In-Ga-Zn oxide (amorphous, 1:1:2 metal atomic ratio), O atom (bonded to 1 Ga and 3 Zn at 1.90 to 2.08 Å), defect-free, melt-quenched sample 2 by LAK on r2SCAN geometries (remark: such values missed their lab check; a learned potential made the glass) => C_Q(¹⁷O) -1.37 MHz
a-InZnO (In:Zn = 1:5), O atom (bonded to 4 Zn; 3.12 Å from the defect) at an O vacancy holding one H (charge +1; as H on metal; the missing O was bonded to 4 Zn; nearest metals Zn at 1.9 Å, Zn at 2.0 Å, Zn at 2.0 Å, Zn at 2.8 Å and Zn at 3.1 Å) by HSE06 on r2SCAN geometries (remark: such values missed their lab check; a learned potential made the glass) => C_Q(¹⁷O) 3.54 MHz